## Sc-Ni-In compound Sc3NiIn2 (P4/mmm)
MS0 results
average DOS within approximately ±0.2 eV of the Fermi level: 0.518 states/eV per atom
spin polarization near the Fermi level: 17.78 %
largest atomic spin magnetic moment: 0.329 μB

## Pd-Zn compound Pd3Zn (Pm-3m), -1.5% equibiaxial strain in (001)
WC results
average DOS within approximately ±0.2 eV of the Fermi level: 1.010 states/eV per atom
mean carrier speed at the Fermi energy: 3.570 10⁵ m/s
ΔE vs. the undeformed cell: 2.194 meV/atom
mean biaxial stress (tension positive): -1.734 GPa

## Cr-Rh compound CrRh (Pmma)
r²SCAN results
average DOS within approximately ±0.2 eV of the Fermi level: 1.008 states/eV per atom
mean carrier speed at the Fermi energy: 3.565 10⁵ m/s

## Sn2S2SeTe (P3m1), cell parameters taken from Zr2S2SeTe
LDA+SOC results
average DOS within approximately ±0.2 eV of the Fermi level: 0.228 states/eV per atom